Computed values

Formula & Symmetry & Functional & Result \\
\hline
Rb$_{4}$NaCr$_{3}$Br$_{12}$ & Im-3m & r2SCAN+U+rVV10 & mean atoms-in-molecules (AIM) charge on Rb 0.87 e; mean atoms-in-molecules (AIM) charge on Na 0.87 e; mean atoms-in-molecules (AIM) charge on Cr 1.37 e; mean atoms-in-molecules (AIM) charge on Br -0.70 e \\
CuSc2(P2O7)2 & P21/c & r2SCAN+U & mean atoms-in-molecules (AIM) charge on Cu 1.29 e; mean atoms-in-molecules (AIM) charge on Sc 2.23 e; mean atoms-in-molecules (AIM) charge on P 3.90 e; mean atoms-in-molecules (AIM) charge on O -1.53 e \\
PtCu$_{5}$ & C2/m & r2SCAN meta-GGA & mean atoms-in-molecules (AIM) charge on Pt -0.72 e; mean atoms-in-molecules (AIM) charge on Cu 0.14 e \\
MgS (magnesium sulfide) & Pmmn & r2SCAN meta-GGA & mean atoms-in-molecules (AIM) charge on Mg 1.68 e; mean atoms-in-molecules (AIM) charge on S -1.68 e \\
Ca$_{2}$Rh$_{5}$Ga$_{2}$Sn & P4/mbm & r2SCAN meta-GGA & mean atoms-in-molecules (AIM) charge on Ca 1.36 e; mean atoms-in-molecules (AIM) charge on Rh -0.78 e; mean atoms-in-molecules (AIM) charge on Ga 0.31 e; mean atoms-in-molecules (AIM) charge on Sn 0.56 e \\
AgAlTeSe & I2$_{1}$2$_{1}$2$_{1}$ & r2SCAN+rVV10 & mean atoms-in-molecules (AIM) charge on Ag 0.25 e; mean atoms-in-molecules (AIM) charge on Al 2.12 e; mean atoms-in-molecules (AIM) charge on Te -1.08 e; mean atoms-in-molecules (AIM) charge on Se -1.29 e \\
Cs$_{2}$HgPo & Fm-3m & r2SCAN+rVV10 & mean atoms-in-molecules (AIM) charge on Cs 0.72 e; mean atoms-in-molecules (AIM) charge on Hg -0.16 e; mean atoms-in-molecules (AIM) charge on Po -1.27 e \\
Cs$_{4}$Ag$_{3}$F$_{10}$ & I4/mmm & r2SCAN meta-GGA & mean atoms-in-molecules (AIM) charge on Cs 0.92 e; mean atoms-in-molecules (AIM) charge on Ag 1.20 e; mean atoms-in-molecules (AIM) charge on F -0.73 e \\
Pt$_{5}$GaAl$_{2}$ & Pbam & r2SCAN meta-GGA & mean atoms-in-molecules (AIM) charge on Pt -1.04 e; mean atoms-in-molecules (AIM) charge on Ga 0.89 e; mean atoms-in-molecules (AIM) charge on Al 2.16 e \\
Y$_{2}$Zn$_{2}$Te & R-3m & r2SCAN meta-GGA & mean atoms-in-molecules (AIM) charge on Y 1.70 e; mean atoms-in-molecules (AIM) charge on Zn -0.96 e; mean atoms-in-molecules (AIM) charge on Te -1.47 e \\
CsBeScSe$_{3}$ & Cmcm & r2SCAN+rVV10 & mean atoms-in-molecules (AIM) charge on Cs 0.81 e; mean atoms-in-molecules (AIM) charge on Be 1.63 e; mean atoms-in-molecules (AIM) charge on Sc 1.81 e; mean atoms-in-molecules (AIM) charge on Se -1.42 e \\
MgAg$_{6}$Zn$_{8}$ & R-3 & r2SCAN meta-GGA & mean atoms-in-molecules (AIM) charge on Mg 1.55 e; mean atoms-in-molecules (AIM) charge on Ag -0.36 e; mean atoms-in-molecules (AIM) charge on Zn 0.08 e \\
NaO2 & Pnnm & r2SCAN meta-GGA & mean atoms-in-molecules (AIM) charge on Na 0.89 e; mean atoms-in-molecules (AIM) charge on O -0.44 e \\
Ba$_{3}$Al$_{4}$ & Immm & r2SCAN meta-GGA & mean atoms-in-molecules (AIM) charge on Ba 1.14 e; mean atoms-in-molecules (AIM) charge on Al -0.86 e \\
Y$_{2}$PdAu$_{3}$ & Pmm2 & r2SCAN meta-GGA & mean atoms-in-molecules (AIM) charge on Y 1.83 e; mean atoms-in-molecules (AIM) charge on Pd -0.84 e; mean atoms-in-molecules (AIM) charge on Au -0.94 e \\
Ti2NiPdCu2Al2 & P-4m2 & r2SCAN meta-GGA & mean atoms-in-molecules (AIM) charge on Ti 1.40 e; mean atoms-in-molecules (AIM) charge on Ni -1.62 e; mean atoms-in-molecules (AIM) charge on Pd -1.95 e; mean atoms-in-molecules (AIM) charge on Cu -1.00 e; mean atoms-in-molecules (AIM) charge on Al 1.38 e \\
PtGe$_{2}$ (platinum digermanide) & P2$_{1}$/c & r2SCAN meta-GGA & mean atoms-in-molecules (AIM) charge on Pt -0.91 e; mean atoms-in-molecules (AIM) charge on Ge 0.45 e \\
Hf$_{2}$ZrAu$_{4}$Sn$_{4}$ & I-42m & r2SCAN meta-GGA & mean atoms-in-molecules (AIM) charge on Hf 1.77 e; mean atoms-in-molecules (AIM) charge on Zr 1.72 e; mean atoms-in-molecules (AIM) charge on Au -1.53 e; mean atoms-in-molecules (AIM) charge on Sn 0.21 e \\
Yb$_{3}$Pd & Pnma & r2SCAN meta-GGA & mean atoms-in-molecules (AIM) charge on Yb 0.77 e; mean atoms-in-molecules (AIM) charge on Pd -2.32 e \\
HgCd(CO3)2 & C2/c & r2SCAN meta-GGA & mean atoms-in-molecules (AIM) charge on Hg 1.25 e; mean atoms-in-molecules (AIM) charge on Cd 1.45 e; mean atoms-in-molecules (AIM) charge on C 2.37 e; mean atoms-in-molecules (AIM) charge on O -1.24 e \\
Sr3GaP3 & Cmce & r2SCAN+rVV10 & mean atoms-in-molecules (AIM) charge on Sr 1.44 e; mean atoms-in-molecules (AIM) charge on Ga 0.66 e; mean atoms-in-molecules (AIM) charge on P -1.66 e \\
FeInZrS$_{3}$ & Cmcm & r2SCAN meta-GGA & mean atoms-in-molecules (AIM) charge on Fe 0.79 e; mean atoms-in-molecules (AIM) charge on In 0.77 e; mean atoms-in-molecules (AIM) charge on Zr 1.99 e; mean atoms-in-molecules (AIM) charge on S -1.18 e \\
Zn$_{2}$As$_{2}$O$_{7}$ (zinc pyroarsenate) & C2/c & r2SCAN meta-GGA & mean atoms-in-molecules (AIM) charge on Zn 1.44 e; mean atoms-in-molecules (AIM) charge on As 2.87 e; mean atoms-in-molecules (AIM) charge on O -1.23 e \\
Cs2MnSe2 & Ibam & r2SCAN+rVV10 & mean atoms-in-molecules (AIM) charge on Cs 0.77 e; mean atoms-in-molecules (AIM) charge on Mn 1.04 e; mean atoms-in-molecules (AIM) charge on Se -1.28 e \\